Within r2SCAN, an ordered alloy with Ge on 1 of 8 Al sites in AlN (space group P63mc) (wurtzite structure, neutral Al7GeN8 cell of symmetry P3m1, in shear on (10-10) along [-12-10], other stresses relaxed) (remark: run without spin, though a magnetic state lies lower at the highest stress) is found to have an Al-N bond length (most elongated bond of this type) under a shear strain of 14% of 1.954 Å, an Al-N bond length (most elongated bond of this type) under a shear strain of 17.5% of 1.962 Å, an Al-N bond length (most elongated bond of this type) under a shear strain of 21% of 1.968 Å, an Al-N bond length (most elongated bond of this type) under a shear strain of 24.5% of 1.972 Å and an Al-N bond length (most elongated bond of this type) under a shear strain of 28% of 1.972 Å.